Calculated properties

Formula & Space group & System & Theory & Remark & Result \\
\hline
Mg-for-Si substitution at the Si-terminated CoSi2(111)/N-terminated TaN(0001) (WC-type) CSL interface & - & one solute atom per 0.86 nm², matched at 7:12 surface cells, rotated by 10.9°, TaN strained by -2.2% and -2.2% & RPBE & not checked against measurements; an idealized interface, with no sites tried inside the TaN; a lower structure may exist; the clean interface may be only metastable & min E_seg vs. substitutional solute in bulk CoSi2 (E_seg < 0: segregation favored) -1.16 eV \\
monoclinic zirconia & P21/c & nearest-neighbor Sr_Zr–H_i pair, in its lowest form at each charge & DFT-HSE06 & the pair may not be bound; it may have changed its form; not checked against measurements & strain-induced shift in formation energy under -2% in-plane biaxial strain on (001), q = -3, EF = E_VBM 504 meV \\